Calculated properties

At the r2SCAN level, SrCa2WO6 in R3 shows a mean Bader charge (Sr) of 1.61 e, a mean Bader charge (Ca) of 1.59 e, a mean Bader charge (W) of 3.14 e and a mean Bader charge (O) of -1.32 e.

According to r2SCAN+rVV10, In2SnSbTe4 in P2/m has a mean Bader charge (In) of 0.61 e, a mean Bader charge (Sn) of 0.67 e, a mean Bader charge (Sb) of 0.52 e and a mean Bader charge (Te) of -0.60 e.

At the r2SCAN level, Y2Mg3Pd2 in C2/m shows a mean Bader charge (Y) of 1.51 e, a mean Bader charge (Mg) of 1.12 e and a mean Bader charge (Pd) of -3.11 e.

According to r2SCAN, Mg3IrAg2In3 in P-62m has a mean Bader charge (Mg) of 1.57 e, a mean Bader charge (Ir) of -2.53 e, a mean Bader charge (Ag) of -0.83 e and a mean Bader charge (In) of -0.17 e.

According to r2SCAN, NaSbP2S6 in P21 has a mean Bader charge (Na) of 0.89 e, a mean Bader charge (Sb) of 1.32 e, a mean Bader charge (P) of 1.39 e and a mean Bader charge (S) of -0.83 e.

At the r2SCAN+rVV10 level, CaGa2Cl8 in C2/m shows a mean Bader charge (Ca) of 1.62 e, a mean Bader charge (Ga) of 1.65 e and a mean Bader charge (Cl) of -0.61 e.

According to r2SCAN, LiYb4AuO8 in Cmmm has a mean Bader charge (Li) of 0.90 e, a mean Bader charge (Yb) of 2.13 e, a mean Bader charge (Au) of 1.03 e and a mean Bader charge (O) of -1.31 e.

According to r2SCAN, Ba2NdIrO6 in Fm-3m has a mean Bader charge (Ba) of 1.59 e, a mean Bader charge (Nd) of 2.12 e, a mean Bader charge (Ir) of 2.08 e and a mean Bader charge (O) of -1.23 e.

At the r2SCAN level, MgNi2Ga2 in P4/mbm shows a mean Bader charge (Mg) of 1.56 e, a mean Bader charge (Ni) of -0.69 e and a mean Bader charge (Ga) of -0.10 e.

According to r2SCAN, FePd12Cu3 in P4/mmm has a mean Bader charge (Fe) of 0.87 e, a mean Bader charge (Pd) of -0.15 e and a mean Bader charge (Cu) of 0.31 e.

According to r2SCAN, In8Ga2Sn in C2/m has a mean Bader charge (In) of 0.06 e, a mean Bader charge (Ga) of -0.19 e and a mean Bader charge (Sn) of -0.13 e.

At the r2SCAN level, Mg3RhGa in Cmcm shows a mean Bader charge (Mg) of 1.48 e, a mean Bader charge (Rh) of -3.33 e and a mean Bader charge (Ga) of -1.12 e.

According to r2SCAN, WMoB in Fmmm has a mean Bader charge (W) of 0.48 e, a mean Bader charge (Mo) of 0.56 e and a mean Bader charge (B) of -1.03 e.

At the r2SCAN level, LaPd2P in Cmcm shows a mean Bader charge (La) of 1.63 e, a mean Bader charge (Pd) of -0.53 e and a mean Bader charge (P) of -0.58 e.

At the r2SCAN level, Ag3Cr3TiS8 in Cm shows a mean Bader charge (Ag) of 0.46 e, a mean Bader charge (Cr) of 1.41 e, a mean Bader charge (Ti) of 1.85 e and a mean Bader charge (S) of -0.93 e.

According to r2SCAN, La5AgSi3 in P-62m has a mean Bader charge (La) of 1.25 e, a mean Bader charge (Ag) of -0.77 e and a mean Bader charge (Si) of -1.82 e.